DFT (PBE) gives Ta$_{2}$ZrC$_{3}$ [P$\bar{3}$m1] a mass per unit volume of 11.53 g cm⁻³, a mean nearest-neighbour distance of 2.258 Å, a lattice parameter a of 3.213 Å, a cell length c of 7.881 Å and an average nearest-neighbor distance at the 6-coordinate Ta site of 2.248 Å.
DFT-LDA gives Sn$_{5}$C$_{3}$ [P$\bar{4}$3m] a bulk elastic modulus of 99 GPa.